formula	system	functional	force pulling the departing fragment back (at 129.7 fs) [eV/Å]	force pulling the departing fragment back (at 171.08 fs) [eV/Å]	force pulling the departing fragment back (at 222.78 fs) [eV/Å]
m-HfO2(-111) (bare, then O exchanged for 2 F, 0.8/nm²)	recoil ejection of HfF2 from the surface, E_kick = 21.24 eV away from the surface along its normal, on HfF2 as a whole incl. bridging ligands, single run, 5 Hf-O and 3 F-Hf anchoring bonds, Hf 1.23 Å below the topmost atom, 1.31 nm² cell, 0 K, fragment tracked as kicked atoms with attached ligands, dissociated ones removed	r2SCAN molecular dynamics	6.56	4.04	0.63